Calculated properties

crystal; symmetry; case; functional; remark; result
ZnCd₅Se₄Te₂; Cm; neutral tellurium vacancy (next to 2 Cd and 2 Zn), supercell of 36 atoms; HSE06; -; "average outward displacement of the defect's nearest neighbors -0.101 angstrom; max. displacement of host atoms 0.845 angstrom"
RuMoTi₂; P4/mmm; neutral titanium vacancy, supercell of 32 atoms; HSE06; -; density of states within about 0.4 eV of the Fermi energy 0.589 states/eV per atom
LaB₄C₄; P6̄m2; -; WC; -; density of states within about 0.4 eV of the Fermi energy 0.337 states/eV per atom
NpSi2; C2/c; Ta substituting for Np, 1 in 8; LDA; -; "density of states within about 0.4 eV of the Fermi energy 1.684 states/eV per atom; spin polarization near the Fermi level 9.44 %; net μ_spin per cell 3.728 μ_B; highest spin moment of any atom 3.236 μ_B"
Pd₄Zr₃Sb₄; P1; neutral antimony vacancy (site 3 of 4), pure-element reservoirs, 33-atom supercell; MS1; doubtful: it includes the strain energy of another functional's geometry; defect formation enthalpy ΔH_f 3.20 eV
Al₄Au₇PtHf₄; Imm2; dopants on nearby sites; PBEsol; doubtful; pair interaction energy (negative = attractive) 0.144 eV
AgTl2CrCl6; C2/m; (010) surface, 13.8 Å film; HISS; -; calculated band gap 3.40 eV
InZn₃ScO₆; R3m; neutral zinc vacancy (site 3 of 3), pure-element reservoirs, 33-atom supercell; PBEsol; doubtful: the cell, or its vacuum, may be too small for this result; defect formation enthalpy ΔH_f 4.93 eV
HfTaNbC3; P3m1; Si substituting for C (site 5 of 6), 1 in 24; r2SCAN; doubtful: the result may have an error that comes from the set-up or the analysis; ⟨d⟩ from the doped site to its 6 NNs 2.417 angstrom
Y3Se2; R-3c; (10-11) surface, 14.2 Å film; PBEsol+SOC; -; E_vac − E_F 3.13 eV
Cs2MoOF5; -; (100) film, about 10 Å thick ({110} on the underlying cubic axes); PBEsol; -; E_vac − E_CBM 3.46 eV
SrRhBi; P21/m; (100) surface, 10.9 Å film; r²SCAN+SOC; -; surface formation energy 0.52 J/m2
ScZr3S; Pm-3m; -; r2SCAN; -; "lattice constant a 4.878 angstrom; ρ_calc 5.017 g cm⁻³; mean nearest-neighbour distance 2.641 angstrom; average distance between S and its 6 nearest neighbours 2.439 angstrom"
(111)-oriented L12 Rh₃Sc surface; -; t_film = 9.0 Å; rVV10; -; E_vac − E_F 4.61 eV
Cu₃Pt₂; P4₂/m; substitutional gold on the platinum site, 1 of 12 replaced; r2SCAN; -; density of states within about 0.4 eV of the Fermi energy 0.526 states/eV per atom
PtSnHfS₆; P312; nanosheet, 1L; LDA; -; calculated direct band gap 1.658 eV
(100)-oriented Pt₂RhB surface; Pmmn; t_film = 6.9 Å; SG4; doubtful: it includes the strain energy of another functional's geometry; surface formation energy 2.48 J/m2
MgCuAs; P3m1; neutral Cu vacancy (10-fold site), 54-atom cell; r2SCAN; doubtful: the average over energy may be far from the value at the Fermi level itself, and can even change the other way; density of states within about 0.4 eV of the Fermi energy 0.068 states/eV per atom
ScPS₄ (scandium thiophosphate); P1̄; nanosheet, number of layers: 2; HSE06+D3; -; "mean nearest-neighbour distance 2.111 angstrom; thickness d from the bottommost to the topmost atom 11.75 angstrom; mean interlayer distance 6.869 angstrom"
MgF₂ (magnesium fluoride); -; (110) slab, around 10 angstroms thick, outermost fluorine swapped out for chlorine; PBEsol; -; E_vac − E_CBM 3.70 eV
ScBiSb2Se6; Cm; -; r²SCAN+D3(BJ); -; CBM effective mass 0.35 mₑ
Ag₂CaGeS₄; I222; -; r²SCAN+rVV10; -; calculated band gap 0.63 eV
HfSn3S4Se4; Cm; -; HSEsol+SOC; -; calculated direct band gap 1.228 eV
Al₃GaW₃Ge₂; C2; -; PBEsol; -; bulk modulus K 184 GPa
VTi₁₀Sb₅; C2; neutral antimony vacancy (next to 8 Ti and 2 V), supercell of 32 atoms; PBEsol; doubtful: the average over energy may be far from the value at the Fermi level itself, and can even change the other way; density of states within about 0.4 eV of the Fermi energy 1.059 states/eV per atom
AlBa₂Te₄; P2₁/m; neutral barium vacancy (9-fold site), pure-element reservoirs, 28-atom supercell; AM05; doubtful: it includes the strain energy of another functional's geometry; defect formation enthalpy ΔH_f 5.50 eV
B₄AlSbP₂As₂; Imm2; -; LDA; -; density of states within about 0.4 eV of the Fermi energy 0.119 states/eV per atom
CaTiO3; Imma; P substituting for O (4-fold site), 1 in 24; SevenNet-0 (machine-learned potential); -; energy of substitution 6.86 eV
scheelite-type barium tungstate; -; -; LDA; -; "calculated width of the largest electronic gap close to E_F 4.664 eV; calculated HOMO-LUMO energy gap ΔE_HL 4.664 eV"
Nb₆C₃N; R3; substitutional germanium on the carbon site (site 1 of 3), 1 of 12 replaced; PBEsol; -; energy of substitution 3.45 eV
Ni₅As; C2/m; -; LDA; -; density of states within about 0.4 eV of the Fermi energy 1.288 states/eV per atom
Ru2Pt2NiAl5; P4/mmm; (110) surface, 8.6 Å film; r2SCAN; -; density of states within about 0.2 eV of the Fermi energy 0.413 states/eV per atom